Calculated properties

formula & space group & system & functional & remark & substitution energy E_sub [eV] \\
\hline
zirconium sulfocarbide MAX phase & - & Hf on the Zr site, 1 of 16 replaced & PBEsol & - & 0.06 \\
Ga5AlN6 & Cm, monoclinic & In on the Ga site (site 2 of 5), 1 of 20 replaced & PBE & - & 1.60 \\
MgZn3O4 & I-42m, tetragonal & In on the Zn site (site 2 of 2), 1 of 12 replaced & r2SCAN & doubtful: it includes the strain energy of another functional's geometry & 1.17 \\
Zn2HfO4 & I4_1/amd, tetragonal & P on the O site, 1 of 16 replaced & PBEsol & - & 5.52 \\
MoReS2Te2 & Imm2, orthorhombic & In on the Re site, 1 of 4 replaced & revTPSS & doubtful: it includes the strain energy of another functional's geometry & 1.39 \\
Zn2SeTe & P3m1 & Cd substituting for Zn (next to 3 Se and 1 Te), 1 in 18 & PBEsol+D3 & doubtful: it includes the strain energy of another functional's geometry & 0.00 \\
tetragonal tungsten silicide & I4/mmm, tetragonal & Ni on the Si site, 1 of 18 replaced & PBE & - & 1.23 \\
rock salt lead monotelluride & - & Sb on the Te site, 1 of 16 replaced & MACE-MPA-0 (machine-learned potential) & - & 1.27 \\
wolframite-type manganese(II) molybdate & - & In on the Mn site, 1 of 4 replaced & PBE & not the ground state; doubtful: it includes the strain energy of another functional's geometry & 0.77 \\
Ru3CoNi4 & P2/m, monoclinic & Pt on the Ni site (next to 4 Ni and 8 Ru), 1 of 16 replaced & r2SCAN & doubtful: it includes the strain energy of another functional's geometry & -0.08 \\
HfSiC2 & P3m1, trigonal & P on the C site (next to 1 Hf and 3 Si), 1 of 18 replaced & r2SCAN+D3(BJ) & - & -0.75 \\
Ta2O5 (ditantalum pentoxide) & Cmmm, orthorhombic & P on the O site (site 1 of 3), 1 of 20 replaced & LAK & doubtful: it includes the strain energy of another functional's geometry & 8.29 \\
Ag (metallic silver) & Fm-3m, cubic & substitutional Pt impurity, 1 of 27 replaced & LDA & doubtful & -0.25 \\
beta-bismuth(I) iodide & C2/m, monoclinic & Se on the I site (site 2 of 2), 1 of 12 replaced & LDA & doubtful: it includes the strain energy of another functional's geometry & 1.09 \\
Mg2PdAg & P4/mmm & Li substituting for Ag, 1 in 8 & vdW-DF2 & doubtful: it includes the strain energy of another functional's geometry & 0.19 \\
TiAl3C3 & P6_3/mmc, hexagonal & N on the C site (3-fold site), 1 of 18 replaced & PET-MAD-S 1.6 (machine-learned potential) & - & -1.33 \\
In4GaAs5 & Cm, monoclinic & Sn on the In site (site 4 of 4), 1 of 12 replaced & r2SCAN & doubtful & 1.12 \\
Cd2SSe & P-4m2, tetragonal & Cl on the S site, +3% biaxial strain in the (001) plane, 1/8 doping & MACE-MPA-0 (machine-learned potential) & - & -0.24 \\
Ga2SeS & P3m1, trigonal & Cd on the Ga site (site 4 of 4), 1 of 16 replaced & PBE+D4 & doubtful: it includes the strain energy of another functional's geometry & 1.06 \\
MgAu2PbSn2 & R3m, rhombohedral & In on the Pb site, 1 of 4 replaced & PBE & doubtful: it includes the strain energy of another functional's geometry & -0.19 \\
NbWS2Se2 & P3m1, trigonal & Sb on the Nb site, 1 of 4 replaced & SCAN & doubtful: it includes the strain energy of another functional's geometry & 4.55 \\
MgZn2O3 & P3m1, trigonal & Al on the Zn site (site 3 of 4), 1 of 12 replaced & PBE & - & -2.65 \\
chalcopyrite copper indium selenide & I-42d, tetragonal & Hg on the In site, 1 of 8 replaced & optB86b-vdW & doubtful: it includes the strain energy of another functional's geometry & 1.00 \\
HfZr2Ti2N5 & Cm, monoclinic & C on the N site (next to 1 Hf, 1 Ti and 4 Zr), 1 of 15 replaced & PBEsol & - & 1.86 \\